LuOF (R-3m); r²SCAN; hole conductivity effective mass (directional harmonic mean): 1.644 m₀
MgAlInTe4 (Ama2); WC; hole conductivity effective mass (directional harmonic mean): 0.389 m₀
PbCa4Te5 (I4/mmm, #139); r²SCAN; hole conductivity effective mass (directional harmonic mean): 0.184 m₀
AlZnPS (R3m, #160); r²SCAN; hole conductivity effective mass (directional harmonic mean): 0.387 m₀